Computed values

Task: estimate the HSE06-D3(BJ)//r2SCAN+rVV10 result for the reaction PH2C(CH3)3(g) → PHC(CH3)3* + H* (dissociative adsorption; PHC(CH3)3 goes to the Ga atom and H to the Sb atom) at two bonded surface atoms (bare Ga and bare Sb) on clean (110) face of GaSb (1.58 nm² cell) (remark: not checked against measurements).
Answer: adsorption energy of the reactant before it reacts (negative values mean binding) -1.42 eV and reaction energy relative to the separated reactants -0.49 eV